First-principles data

- InGaSe2 (Pm): GW (G0W0@r²SCAN) calculated band gap Eg 1.74 eV
- LuPt₂Si₂ (I4/mmm, No. 139): r²SCAN calculated band gap Eg 0.00 eV
- LiLu₂NbO₆ (R3, No. 146): HSE calculated band gap Eg 5.64 eV
- TaCoB₂ (Pnma, No. 62), NSP calculation: r²SCAN calculated band gap Eg 0.00 eV
- P₄N₂H₄S₄ (P1, No. 1): HSE calculated band gap Eg 3.19 eV
- RbAlSb₂ (P4₂/ncm, No. 138): HSE calculated band gap Eg 1.45 eV
- Al2SiCN2 (P63mc): HSE calculated band gap Eg 4.50 eV
- InGePN₄ (I-4, No. 82): HSE calculated band gap Eg 3.68 eV
- V₂Si₂B₂O₈(BO₃) (R32, No. 155): GGA-PBE calculated band gap Eg 0.00 eV
- LuScO3 (Pnma): HSE calculated band gap Eg 6.41 eV
- CaB₂O₄ (C2, No. 5): HSE calculated band gap Eg 8.10 eV
- Pt₂SeCl₂ (Imm2, No. 44): HSE calculated band gap Eg 0.00 eV
- Li₇N₂F (C2, No. 5): HSE calculated band gap Eg 2.02 eV
- CsK3Pd2H4 (P4/mmm): HSE calculated band gap Eg 1.42 eV
- CsRbK₂Te₆ (Pm, No. 6), NSP calculation: r²SCAN calculated band gap Eg 0.78 eV
- CaTiO₃ (R3c, No. 161): r²SCAN+U calculated band gap Eg 3.29 eV [experiment: CaTiO3 (perovskite, Pnma): band gap = 3.49 eV (commercial sample)]